DFT results

| Crystal | Space group | Case | Theory | Result |
|---|---|---|---|---|
| ZrCuGe | P6_3/mmc | - | PET-OMat-S (machine-learned potential) | lowest optical phonon at the zone centre (negative if imaginary) 73.65 cm⁻¹ |
| PtSe2 | R-3m | - | rev-vdW-DF2 | lowest optical phonon at the zone centre (negative if imaginary) 168.4 cm⁻¹ |
| baddeleyite-type NbNO | - | +0.5% (010) biaxial strain | r2SCAN+D3(BJ) | lowest optical phonon at the zone centre (negative if imaginary) 152.6 cm⁻¹; mean electronic relative permittivity 9.375; long-wavelength refractive index (mean over directions) 3.062 |
| S | C2/m | - | r2SCAN+D3(BJ) | lowest optical phonon at the zone centre (negative if imaginary) -58.05 cm⁻¹ |
| Ti3C | Immm | - | PBEsol | lowest optical phonon at the zone centre (negative if imaginary) 176.6 cm⁻¹ |
| YSc6AlN8 | Cmmm | - | PET-MAD-S 1.6 (machine-learned potential) | lowest optical phonon at the zone centre (negative if imaginary) 122.3 cm⁻¹ |
| VIr2Zn | P4/mmm | - | PBEsol | lowest optical phonon at the zone centre (negative if imaginary) 88.26 cm⁻¹ |
| beta-W | - | -2.4% (110) biaxial strain | MACE-MPA-0 (machine-learned potential) | lowest optical phonon at the zone centre (negative if imaginary) 86.83 cm⁻¹ |